formula & space group & system & method & remark & result \\
\hline
Ge$_{2}$SiC & Pmm2 & +3% biaxial strain parallel to (001), zero out-of-plane strain & r2SCAN meta-GGA & doubtful: the k-mesh, or the interpolation on it, may be too coarse & strain-induced change in total energy 21.65 meV/atom; mean in-plane stress σ$_{∥}$ (positive = tensile) 6.789 GPa \\
ScInN$_{2}$ & Pmma & - & DFT (PBEsol) & - & density 5.598 g/cm3; ⟨d$_{NN}$⟩ 2.128 angstrom; unit-cell edge length a 4.620 angstrom; cell length b 3.729 angstrom; lattice parameter c 6.466 angstrom; average nearest-neighbor distance at the 4-coordinate In site 2.217 angstrom \\
LuCoC & P4$_{2}$/mmc & - & MACE-MPA-0 (machine-learned potential) & - & highest zone-center phonon frequency of the computed cell 948.1 cm⁻¹ \\
Mg3YAu4 & P4/mmm & - & DFT-LDA & doubtful: it includes the strain energy of another functional's geometry & enthalpy of formation -0.67 eV/atom \\
CsK$_{2}$I$_{3}$ & P$\bar{3}$m1 & - & rSCAN & - & atomic volume 49.2 Å^3/atom \\
PbZn3Hg2S5Se & Cm & - & HSE06 hybrid DFT & without LO-TO splitting & highest optical phonon frequency at Γ 330 cm⁻¹ \\
CrB$_{2}$ & P6$_{3}$/mmc & - & HISS & without LO-TO splitting & highest optical phonon frequency at Γ 1096 cm⁻¹ \\
TaAgGe$_{2}$ & P4/nmm & - & r²SCAN+SOC & - & atomic volume 16.7 Å^3/atom \\
Pt2CdCu & P4mm & - & DFT (PBEsol) & - & min. optical phonon freq. at Γ (imag. as negative) 83.46 cm⁻¹; dimensionless electron–phonon coupling λ$_{el}$-ph 0.221 \\
LiIrS$_{2}$ & P6$_{3}$/mmc & - & DD-r²SCANH & - & computed band-gap energy 1.73 eV \\
Mg$_{2}$Sc$_{6}$O & Fm$\bar{3}$m & - & PET-OMAD-S (machine-learned potential) & - & longitudinal sound speed in the polycrystalline material 5.971 km s⁻¹; transverse sound velocity v$_{t}$ of the polycrystalline aggregate 3.395 km s⁻¹; Debye temperature from elastic constants 412.6 K \\
VFe$_{4}$Pd & F$\bar{4}$3m & - & DFT (PBEsol) & doubtful & min. optical phonon freq. at Γ (imag. as negative) 142.1 cm⁻¹ \\
TaNbCo$_{10}$ & C2/m & - & PBEsol+SOC & doubtful: it includes the strain energy of another functional's geometry & formation energy referenced to the Cmmm phases of TaCo$_{5}$ and NbCo$_{5}$ 0.121 meV/atom \\
ScAlSb$_{2}$S$_{6}$ & R3m & - & DFT-LDA & - & electron effective mass 0.60 m_e \\
CsAuC$_{2}$ & P4/mmm & - & HSE06 hybrid DFT & - & computed band-gap energy 2.91 eV \\
YNbS$_{4}$ & C2/c & - & DFT-LDA & - & computed band-gap energy 0.19 eV \\